| Formula | Symmetry | Functional | Result |
|---|---|---|---|
| O7 Pd2 Y2 | #227 | r²SCAN | number of 4d electrons per yttrium atom in filled states 1.1; VBM-referenced center of mass of the occupied Y 4d partial DOS -3.07 eV; number of 4d electrons per palladium atom in filled states 7.9; VBM-referenced center of mass of the occupied Pd 4d partial DOS -3.46 eV; number of 2p electrons per oxygen atom in filled states 4.9; VBM-referenced center of mass of the occupied O 2p partial DOS -2.70 eV |
| Au6 Cu2 Pd3 | #2 | r²SCAN | number of 4d electrons per palladium atom in filled states 9.5; DOS-weighted average of E − E_F over occupied Pd 4d states -2.27 eV; number of 3d electrons per copper atom in filled states 9.8; DOS-weighted average of E − E_F over occupied Cu 3d states -2.17 eV; number of 5d electrons per gold atom in filled states 9.7; DOS-weighted average of E − E_F over occupied Au 5d states -4.35 eV |
| orthorhombic antiperovskite Ca₃AsN | - | r²SCAN | number of 4s electrons per arsenic atom in filled states 1.8; VBM-referenced center of mass of the occupied As 4s partial DOS -9.77 eV; number of 4p electrons per arsenic atom in filled states 4.9; VBM-referenced center of mass of the occupied As 4p partial DOS -1.72 eV; number of 2p electrons per nitrogen atom in filled states 4.9; VBM-referenced center of mass of the occupied N 2p partial DOS -1.39 eV |
| Cu4 S16 Sn7 | #160 | r²SCAN | number of 3d electrons per copper atom in filled states 9.7; VBM-referenced center of mass of the occupied Cu 3d partial DOS -2.08 eV; number of 5s electrons per tin atom in filled states 1.2; VBM-referenced center of mass of the occupied Sn 5s partial DOS -8.92 eV; number of 5p electrons per tin atom in filled states 2.0; number of 3p electrons per sulfur atom in filled states 4.6 |
| Co1 Ga2 Sm1 | #65 | r²SCAN | number of 5d electrons per samarium atom in filled states 2.1; DOS-weighted average of E − E_F over occupied Sm 5d states -2.16 eV; number of 3d electrons per cobalt atom in filled states 7.9; DOS-weighted average of E − E_F over occupied Co 3d states -1.85 eV; number of 4s electrons per gallium atom in filled states 1.1; DOS-weighted average of E − E_F over occupied Ga 4s states -6.57 eV |
| Al1 In2 Sb1 Se6 | #15 | r²SCAN+rVV10 | number of 5p electrons per antimony atom in filled states 2.4; number of 4p electrons per selenium atom in filled states 4.5; VBM-referenced center of mass of the occupied Se 4p partial DOS -2.37 eV |
| Ag4GeO4 | P-1 | r²SCAN | number of 2p electrons per oxygen atom in filled states 5.1; VBM-referenced center of mass of the occupied O 2p partial DOS -3.69 eV |
| La8Ge3Sb3 | C2 | r²SCAN+rVV10 | number of 4p electrons per germanium atom in filled states 3.0; DOS-weighted average of E − E_F over occupied Ge 4p states -1.59 eV; number of 5s electrons per antimony atom in filled states 1.5; DOS-weighted average of E − E_F over occupied Sb 5s states -9.31 eV; number of 5p electrons per antimony atom in filled states 3.6; DOS-weighted average of E − E_F over occupied Sb 5p states -2.59 eV |